First-principles data

Formula  Symmetry  Case  Method  Remark  Result
orthorhombic CdZn₂BeS₄  Pmn2₁, no. 31  -  r2SCAN meta-GGA  -  volume 19.4 Å³ per atom
orthorhombic ScTi₂N₂(011)  Immm, no. 71  -  r2SCAN meta-GGA  -  work function 3.71 eV
rhombohedral Li₃Sb(OH)₆Cl₂(011̄2)  R3̄m, no. 166  -  r2SCAN+rVV10  -  surface energy 0.46 J/m²
tetragonal Cu₂WTe₄  I4̄2m, no. 121  -  DD-r2SCANH with spin-orbit coupling  -  calculated band gap 1.02 eV
orthorhombic lanthanum(III) selenide  Pnma, no. 62  -  HSE06+D3  -  volume 26.7 Å³ per atom
hexagonal Ta₂FeAl₃  P6₃/mmc, no. 194  -  r2SCAN meta-GGA  -  density 9.32 g/cm³; energy above competing phases -40 meV/atom; cohesive energy 5.58 eV/atom; states at Fermi level 0.36 per eV per atom
tetragonal Pt₃Te  I4/mmm, no. 139  -  r2SCAN+rVV10  -  energy of formation -0.11 eV per atom
cubic Pt₄ZnGa₄Si₃  P4̄3m, no. 215  -  r2SCAN meta-GGA  -  density 10.03 g/cm³; energy above competing phases 26 meV/atom; cohesive energy 4.66 eV/atom; states at Fermi level 0.36 per eV per atom
triclinic Y₃AgO₆  P1̄, no. 2  neutral missing oxygen atom (V(O))  r2SCAN meta-GGA  -  change of the net moment by a vacancy 0.00 μB
rhombohedral Ba₂NdSbO₆(011̄2)  R3̄, no. 148  -  r2SCAN meta-GGA  4f levels left out  semilocal ionisation energy 4.84 eV; semilocal electron affinity 0.04 eV
triclinic Cu₁₆Si₇As₂Se₂₃  P1, no. 1  -  r2SCANh  -  energy of formation -0.36 eV per atom
orthorhombic Li₃Ni₂ZnAs₃(120)  Amm2, no. 38  spin-restricted  r2SCAN+rVV10  -  surface energy 1.01 J/m²